DFT results

SiO2 (P21/c); r²SCAN; static relative permittivity: 4.5; vs measured: SiO2 (amorphous, silica glass): static permittivity = 3.8 (298 K)
MgZn2O3 (I-4m2), +2% biaxial strain in the (110) plane, other dimensions held; PBEsol (remark: doubtful); static relative permittivity: 9.0
SnLi₂Te₃ (Imm2); PBEsol (remark: doubtful); static relative permittivity: 10.9
orthorhombic BeSiN₂ (Pna2₁), ε_[010] = -2.4%, uniaxial; PBEsol; static relative permittivity: 8.6
MgBaC₂N₄ (R-3m); PBEsol; static relative permittivity: 15.7
Li₂SiO₃ (Cmc2₁), ε_[010] = +2.4%, uniaxial; PBEsol; static relative permittivity: 6.5; vs measured: unstrained Li2SiO3 (Cmc21): static permittivity = 6.7 (1 kHz to 10 MHz)
Y3AlO6 (R3), at 6 GPa; PBEsol; static relative permittivity: 15.5
MgZnO2 (Pmmn); PBEsol; static relative permittivity: 16.0